[ωB97X-D3(BJ)] gaseous ClO3⁺, singlet, cation of: chlorine trioxide: Hirshfeld charge on the Cl atom = 0.89 e, Hirshfeld charge on each O atom = 0.04 e